- Hf2Pt2InAs [I-42d], gap: HSE06, wavelength: 365, period: 100, width: 30, height: 150: an index that was given by hand (remark: a lower bound, with an index that was given by hand) extinction ratio of the wire-grid polarizer at 365 nm 67.6 dB
- Ir3Rh2AgSb4Se8 [P-3], gap: HSE06, wavelength: 365, period: 100, width: 30, height: 150: Meep, on r2SCAN+rVV10 extinction ratio of the wire-grid polarizer at 365 nm 41.9 dB, transmittance of the wire-grid polarizer at 365 nm 62 %
- AuSrSb [P63/mmc]: Meep, on r2SCAN extinction ratio of the wire-grid polarizer at 365 nm 22.2 dB, transmittance of the wire-grid polarizer at 365 nm 65 %
- RhSiSe [P21/c]: Meep, on r2SCAN+rVV10 with the gap of HSE06 extinction ratio of the wire-grid polarizer at 365 nm 41.2 dB, transmittance of the wire-grid polarizer at 365 nm 58 %